DFT results

Calculations on TiV₂Si₆ (C222, No. 21) (lattice fixed to that of TiNb₂Si₆) with DFT-PBEsol yield a ρ(300 K) of 25.2 μΩ·cm.